Simulation summary

optB88-vdW gives V$_{5}$TiSb$_{2}$ in P$\bar{4}$m2 an electronic density of states near the Fermi level (within about 0.4 eV) of 1.164 states/eV per atom.
r2SCAN gives a neutral Mo-site vacancy (V$_{Mo}$) in CoMo$_{2}$Ti$_{3}$ in P4/mmm (24-site supercell, all Δμ = 0 relative to the elemental phases) a defect formation energy of 1.84 eV.
r2SCAN predicts that CuAg$_{3}$Pd$_{12}$ in P4/mmm has an electronic density of states near the Fermi level (within about 0.4 eV) of 0.903 states/eV per atom.
HSE06 predicts that a (100) film of Hf5In2 (about 13 Å thick ({211} on the underlying cubic axes), with Nb for the outermost Hf) has an electronic density of states near the Fermi level (within about 0.2 eV) of 0.587 states/eV per atom.
SCAN+rVV10 predicts that a neutral Cl vacancy (4-fold site) in CsPb2Cl5 in Immm (32-atom cell, from the pure elements) (remark: doubtful: it includes the strain energy of another functional's geometry) has a defect formation energy of 3.58 eV.
v2-sregTM gives Sn$_{6}$PdPt$_{2}$ in P$\bar{3}$m1 an electronic density of states near the Fermi level (within about 0.2 eV) of 0.341 states/eV per atom.
PBEsol predicts that a neutral B interstitial in Co2Ge in P4/nmm (24-atom cell) has a greatest distance moved by any host atom of 1.056 Å.
SevenNet-0 (machine-learned potential) gives a neutral Ni-on-Zn antisite defect (Ni$_{Zn}$) in ZnCu$_{6}$Ni in P4/mmm (32-site supercell, all Δμ = 0 relative to the elemental phases) a defect formation energy of 0.37 eV.